formula & symmetry & case & theory & remark & result \\
\hline
La2Ir3CuP4 (lanthanum iridium copper phosphide) & C222, orthorhombic & Ir-site Mn (4-fold site), 1 of 9 replaced & PET-OMat-S (machine-learned potential) & - & substitution energy 0.33 eV \\
NbSiSe & P4/nmm, tetragonal & neutral Nb vacancy, supercell size: 48 atoms & rVV10 & - & mean density of states in a window of roughly ±0.4 eV centred on E_F 0.402 states/eV per atom \\
MgY2F8 (magnesium yttrium fluoride) & C2/m, monoclinic & (0 0 1) surface plane, 12.9 Å thick layer & mBEEF & doubtful: it includes the strain energy of another functional's geometry & surface energy per unit area 0.73 J m-2 \\
ordered Ba0.5Ca0.5PtGa & P-3m1, trigonal & neutral Ca vacancy, supercell size: 24 atoms & OFR2 & - & mean density of states in a window of roughly ±0.4 eV centred on E_F 0.573 states/eV per atom \\
Ti2Mo2Rh & I4/mmm & - & r2SCAN meta-GGA & - & cell volume per atom 15.3 Å3/atom \\
Ba2Pt6GeAs & R-3m & (10-10) surface, 7.7 Å film & r2SCAN+SOC & doubtful: it includes the strain energy of another functional's geometry & surface energy per unit area 0.99 J m-2 \\
CaIn2TiO6 & R3 & - & HSE06 hybrid DFT & - & computed largest energy gap near the Fermi level 4.322 eV; computed gap between the highest occupied and lowest unoccupied levels 4.322 eV \\
V3Cu2 intermetallic & I4/mmm, tetragonal & (0 0 1) surface plane, 20.6 Å thick layer & BLYP & - & mean density of states in a window of roughly ±0.2 eV centred on E_F 0.895 states/eV per atom \\